Simulation summary

HSE06-D3(BJ)//r²SCAN+rVV10 predicts that the etch step (*O)3SiF + HF(g) + iPrOH(g) → (*O)2SiF2 + *OH + CH3(CH(CH3)(OH))(g) (HF breaking the Si-O back bond, with iPrOH as the proton's relay) on OH-terminated amorphous SiO2 (4.1 OH nm⁻²) (at the Si that starts bonded to F at 1.58, O at 1.60, O at 1.61 and O at 1.63 Å, whose 1.61 Å bond breaks, 1.45 nm² cell) (remark: one patch of a glass that a learned potential made; one site of one small amorphous model; the reference surface relaxed to a lower form; the surface is metastable, as it has a lower form) has a computed gap of the thin slab with its surface states (before the step) of 7.35 eV, a highest occupied level of the slab (before the step, relative to vacuum) of -9.27 eV, a lowest unoccupied level of the slab (before the step, relative to vacuum) of -1.92 eV, a computed gap of the thin slab with its surface states (after the step, with any gaseous product gone) of 7.31 eV, a highest occupied level of the slab (after the step, with any gaseous product gone, relative to vacuum) of -9.08 eV and a lowest unoccupied level of the slab (after the step, with any gaseous product gone, relative to vacuum) of -1.77 eV.
HSE06-D3(BJ)//r²SCAN+rVV10 predicts that the etch step (*Si)2(*SiCl)Si• + CF3I(g) → (*Si)2(*SiCl)SiI + CF3(g) (the dangling bond taking I from CF3I) on (100) silicon with a 2×1 dimer reconstruction and every dimer atom singly Cl-terminated (1.18 nm² cell) (remark: its k-points omit Γ, so the gap may be too wide) has a computed gap of the thin slab with its surface states (before the step) of 1.48 eV, a highest occupied level of the slab (before the step, relative to vacuum) of -6.30 eV, a lowest unoccupied level of the slab (before the step, relative to vacuum) of -4.83 eV, a computed gap of the thin slab with its surface states (after the step, with any gaseous product gone) of 1.95 eV, a highest occupied level of the slab (after the step, with any gaseous product gone, relative to vacuum) of -6.46 eV and a lowest unoccupied level of the slab (after the step, with any gaseous product gone, relative to vacuum) of -4.51 eV.